[DFT-r2SCAN] AlN [R3m]: powder d_eff = 0.71 pm/V, largest nonlinear optical coefficient d with fundamental and second harmonic polarised in the same direction = 1.53 pm/V, Miller's ratio = 0.020 pm/V
[DFT-r2SCAN] Cu2GaAlS4 [I-42m]: powder d_eff = 0.86 pm/V, largest nonlinear optical coefficient d with fundamental and second harmonic polarised in the same direction = 1.18 pm/V, Miller's ratio = 0.005 pm/V